We ran LAK on r2SCAN geometries on an In atom (with a share of the trapped electrons; neighbours O at 2.10, 2.19, 2.22 and 2.27 Å; nearest metal Ga at 2.71 Å; 1.64 Å from the defect) at an O vacancy holding one H (charge -1; as H on metal; the missing O was bonded to 1 In and 2 Ga; nearest metals Ga at 1.6 Å, In at 1.6 Å, Ga at 2.2 Å, In at 3.1 Å and Ga at 3.6 Å) in amorphous phase of InGaZnO4 (3 K/ps quench) (remark: such values missed their lab check, which had only other elements; a learned potential made the glass; metals trap two of the electrons, and in HSE06 such forms are almost never as stable as charge +1) and found that its quadrupole coupling C_Q of ¹¹⁵In is -151 MHz and its field-gradient asymmetry η is 0.67.
When the reaction O-[C4H12NSi]* + Hf(NO3)4 → O-Hf(NO3)3* + [C4H12NSi]NO3 at a full inhibitor layer of bis(dimethylamino)dimethylsilane (bound by SiMe2(NMe2)2 + H* → SiC4H12N* + C2H7N; 2.1 per nm²) on amorphous SiO2 with 4.1 OH per nm² (1.45 nm² cell, gas at 10 Pa) is calculated with transition-state theory on rev-vdW-DF2//r2SCAN+rVV10 (remark: not checked against measurements; one patch of a glass that a learned potential made; the slab has a lower form; with estimated vibrations), the log10 of the rate constant of the reaction from the adsorbed state in s⁻¹ (250 °C) is -12.1.